Computed values

DFT (PBE) run on ordered Ge1.5Si1.5N4 [Cc], (100) in-plane biaxial strain of +1% finished: strain energy E_s = 2.679 meV/atom, average of the two in-plane principal stresses (tension taken as positive) = 3.658 GPa
DFT (PBE) run on ordered Hg0.5Zn0.5Se0.5Te0.5 [R3m], uniaxially strained by +2% along [11-20] finished: strain energy E_s = 1.699 meV/atom, longitudinal stress in uniaxial tension (+) or compression (−) = 0.920 GPa
PET-MAD-S 1.6 (machine-learned potential) run on ordered Mg0.5Zn0.5O [P3m1], (0001) in-plane biaxial strain of +3% finished: strain energy E_s = 17.47 meV/atom, average of the two in-plane principal stresses (tension taken as positive) = 7.537 GPa
PET-OMat-S (machine-learned potential) run on rutile TiO2 [P42/mnm], +1.5% biaxial strain in the (100) plane, other dimensions held finished: strain energy E_s = 7.602 meV/atom, average of the two in-plane principal stresses (tension taken as positive) = 7.315 GPa
PET-OMat-S (machine-learned potential) run on LuSbAs [C2], +3% uniaxial strain along [010] finished: strain energy E_s = 8.415 meV/atom, longitudinal stress in uniaxial tension (+) or compression (−) = 3.580 GPa
PET-OMat-S (machine-learned potential) run on Ti7Nb2 [P-6m2], +0.8% uniaxial strain along [0001] finished: strain energy E_s = 0.788 meV/atom, longitudinal stress in uniaxial tension (+) or compression (−) = 1.802 GPa
DFT (PBEsol) run on hexagonal La2O3 [P-3m1], (0001) in-plane biaxial strain of -1.5% finished: strain energy E_s = 5.682 meV/atom, average of the two in-plane principal stresses (tension taken as positive) = -3.761 GPa
PET-OMat-S (machine-learned potential) run on AlNbRu6 [P4/mmm], +1.2% biaxial strain in the (001) plane finished: strain energy E_s = 2.510 meV/atom, average of the two in-plane principal stresses (tension taken as positive) = 2.426 GPa
DFT (PBEsol) run on Cd2ZnS2Se [Imm2], -1.6% biaxial strain in the (010) plane finished: strain energy E_s = 3.976 meV/atom, average of the two in-plane principal stresses (tension taken as positive) = -1.578 GPa
PBEsol+D3(BJ) run on trigonal Te, (11-20) in-plane biaxial strain of +1.5% finished: strain energy E_s = 4.066 meV/atom, average of the two in-plane principal stresses (tension taken as positive) = 1.549 GPa
rev-vdW-DF2 run on h-BN, -3% axial strain along [1-100] at fixed cross-section finished: strain energy E_s = 23.42 meV/atom, longitudinal stress in uniaxial tension (+) or compression (−) = -28.34 GPa
MACE-MPA-0 (machine-learned potential) run on Zr2SiPb [Pmn21], -1% uniaxial strain along [010] finished: strain energy E_s = 0.497 meV/atom, longitudinal stress in uniaxial tension (+) or compression (−) = -0.768 GPa
PET-OMAD-S (machine-learned potential) run on La3ScO6 [R-3], -1.5% (11-20) biaxial strain, out-of-plane dimension fixed finished: strain energy E_s = 5.621 meV/atom, average of the two in-plane principal stresses (tension taken as positive) = -3.846 GPa
PET-OMat-S (machine-learned potential) run on Fe6PtNi5 [P4/mmm], uniaxially strained by +1.6% along [110] finished: strain energy E_s = 1.216 meV/atom, longitudinal stress in uniaxial tension (+) or compression (−) = 2.098 GPa
GFN1-xTB (tight binding) run on ordered In0.5Ga0.5N [Pmc2_1], uniaxially strained by +0.75% along [010] finished: strain energy E_s = 0.270 meV/atom, longitudinal stress in uniaxial tension (+) or compression (−) = 0.782 GPa
PET-OMat-S (machine-learned potential) run on cubic BaZrO3 [Pm-3m], +1% uniaxial strain along [111] finished: strain energy E_s = 1.033 meV/atom, longitudinal stress in uniaxial tension (+) or compression (−) = 2.144 GPa
DFT (PBEsol) run on ordered Ge0.1Si0.9 [Imm2], shear strain of +2.25% between the [100] and [001] directions finished: strain energy E_s = 2.388 meV/atom, σ_shear = 1.653 GPa
PET-OMat-S (machine-learned potential) run on ordered NiGe0.25Si0.75 [R3], (10-10) in-plane biaxial strain of -0.75% finished: strain energy E_s = 0.682 meV/atom, average of the two in-plane principal stresses (tension taken as positive) = -1.312 GPa
PET-MAD-S 1.6 (machine-learned potential) run on hexagonal close-packed Li, uniaxially strained by -1% along [11-20] finished: strain energy E_s = 0.038 meV/atom, longitudinal stress in uniaxial tension (+) or compression (−) = -0.116 GPa
PET-OMAD-S (machine-learned potential) run on CsKBrI [P4mm], -1% biaxial strain in the (100) plane finished: strain energy E_s = 0.512 meV/atom, average of the two in-plane principal stresses (tension taken as positive) = -0.167 GPa
CHGNet 0.3.0 (machine-learned potential) run on PtNiGe2 [P21/c], -2.4% uniaxial strain along [001] finished: strain energy E_s = 2.222 meV/atom, longitudinal stress in uniaxial tension (+) or compression (−) = -1.748 GPa
DFT (PBEsol) run on ordered Cd0.5Zn0.5O [P-4m2], +1% (100) biaxial strain, out-of-plane dimension fixed finished: strain energy E_s = 2.268 meV/atom, average of the two in-plane principal stresses (tension taken as positive) = 2.584 GPa
DFT (PBE) run on Li3VO4 [Pmn21], -1.6% uniaxial strain along [010] finished: strain energy E_s = 0.859 meV/atom, longitudinal stress in uniaxial tension (+) or compression (−) = -1.420 GPa
PET-OMAD-S (machine-learned potential) run on VMo4Si10 [I4/mmm], -0.8% uniaxial strain along [001] finished: strain energy E_s = 1.106 meV/atom, longitudinal stress in uniaxial tension (+) or compression (−) = -3.449 GPa
DFT (PBE) run on NbMnP [Pnma], -3% axial strain along [010] at fixed cross-section (remark: doubtful) finished: strain energy E_s = 11.87 meV/atom
PET-OMat-S (machine-learned potential) run on ZrMo2O8 [C2/c], (010) in-plane biaxial strain of -1.5% finished: strain energy E_s = 2.715 meV/atom, average of the two in-plane principal stresses (tension taken as positive) = -2.037 GPa
rigid-ion Morse (force field) run on MgZn2O3 [Cmc21], +1.5% shear strain between [010] and [100] finished: strain energy E_s = 0.276 meV/atom, σ_shear = 0.502 GPa
PET-OMat-S (machine-learned potential) run on In5N2P3 [Cm], (11-20) in-plane biaxial strain of -2% finished: strain energy E_s = 7.677 meV/atom, average of the two in-plane principal stresses (tension taken as positive) = -2.863 GPa
PET-OMat-S+D3(BJ) (machine-learned potential) run on ordered Hg0.5Cd0.5Se0.25S0.25Te0.5 [Pmm2], (001) in-plane biaxial strain of -1% finished: strain energy E_s = 0.750 meV/atom, average of the two in-plane principal stresses (tension taken as positive) = -0.383 GPa
MACE-MPA-0 (machine-learned potential) run on ScTaO4 [Pnc2], uniaxially strained by -1.6% along [001] finished: strain energy E_s = 1.542 meV/atom, longitudinal stress in uniaxial tension (+) or compression (−) = -2.602 GPa
DFT (LDA) run on ordered CuIn0.5Ga0.5Se2 [I-4], (001) in-plane biaxial strain of +1% finished: strain energy E_s = 1.011 meV/atom, average of the two in-plane principal stresses (tension taken as positive) = 0.716 GPa
vdW-DF run on Hf2TiS6, two-dimensional structure, in-plane ε_xx = ε_yy = -0.5% finished: strain energy E_s = 0.553 meV/atom, average in-plane stress (tensile positive) = -0.485 N/m